Computed values

Compound	Symmetry	System	Method	Remark	Result
CaF2	Fm-3m	vacancy of Ca next to a vacancy of F	PBE0	the host may rearrange around v_Ca–v_F(+1)	(1+/0) defect level above the top of the valence band 1.64 eV
GeLiSe2	P-1, no. 2	H_i defect	DD-RSH-CAM	-	(1+/1−) defect level above the top of the valence band 1.89 eV; (1+/1−) defect level below the bottom of the conduction band 0.71 eV
O8ScTe2V	P2_1/c, no. 14	Va_O defect, site 4e at 0.24 0.57 0.86	r²SCAN+rVV10 with HSE06 band edges	-	(2+/1+) defect level above the top of the valence band 2.55 eV; (2+/1+) defect level below the bottom of the conduction band 1.44 eV
CCa4N4	Pnma, no. 62	Vac_N defect, site 4c at 0.5 0.25 0.62	r²SCAN with HSE06 band edges	further charges may be stable	(2+/1+) defect level above the top of the valence band 1.17 eV; (2+/1+) defect level below the bottom of the conduction band 1.62 eV
AgGaTeSe	Cc	interstitial H	r²SCAN+rVV10 with HSE06 band edges	-	(1+/1−) defect level above the top of the valence band 0.81 eV; (1+/1−) defect level below the bottom of the conduction band 0.49 eV
Ba2O7Si2Zn	C2/c, no. 15	Al_Zn defect	HSE06 hybrid DFT	-	(1+/1−) defect level above the top of the valence band 5.68 eV; (1+/1−) defect level below the bottom of the conduction band 0.24 eV
AgCuHgSiS4	I-4	N on S's site	HSE06 hybrid DFT	further charges may be stable	(0/1−) defect level above the top of the valence band 0.61 eV; (0/1−) defect level below the bottom of the conduction band 0.85 eV
wurtzite CdTe	P63mc	Te on Cd's site	DD-RSH-CAM	further charges may be stable	(2+/1+) defect level above the top of the valence band 0.28 eV; (2+/1+) defect level below the bottom of the conduction band 1.75 eV; (1+/0) defect level above the top of the valence band 0.60 eV; (1+/0) defect level below the bottom of the conduction band 1.43 eV; (0/2−) defect level above the top of the valence band 1.67 eV; (0/2−) defect level below the bottom of the conduction band 0.36 eV